Calculated properties

Compound	Symmetry	System	Theory	Remark	Result
tetragonal germanium(IV) selenide	No. 140	on the lattice of PbSe2	HSE	-	lowest optical phonon frequency at Γ (imaginary shown as negative) -136.1 1/cm
monoclinic ordered Cs0.5Rb0.5InI2	No. 5	-	HSE	doubtful: it includes the strain energy of another functional's geometry	mixing enthalpy with respect to C2/c CsInI2 and C2/c RbInI2 3.508 meV atom⁻¹
tetragonal HfCo2Ge2	No. 139	-	GGA-PBEsol	without LO-TO splitting	highest optical phonon frequency at Γ 340 1/cm
rhombohedral ordered Ca0.5Sr0.5F	No. 166	-	HSE	-	electronic density of states near the Fermi level (within about 0.2 eV) 0.317 states/eV per atom; mean Fermi velocity ⟨v_F⟩ 2.891 10⁵ m/s; VRH shear modulus G 15.00 GPa; Young's modulus (Voigt–Reuss–Hill average) 40.04 GPa; elastic stiffness c11 58.12 GPa; elastic stiffness c12 37.67 GPa
NiAs-type magnesium selenide	-	+2% biaxial strain in the (0001) plane	vdW-DF-C09	-	strain energy 7.142 meV atom⁻¹; average in-plane stress (tensile positive) 2.712 GPa
orthorhombic AuRb4I3	No. 65	-	r2SCAN+D4	-	atomic volume 48 A^3/atom
tetragonal Ga2AuZr	No. 123	-	DFT-LDA	-	E_form -0.6 eV atom⁻¹
orthorhombic ordered MoAs0.5P0.5	No. 26	-	HSE	-	electronic density of states near the Fermi level (within about 0.2 eV) 0.330 states/eV per atom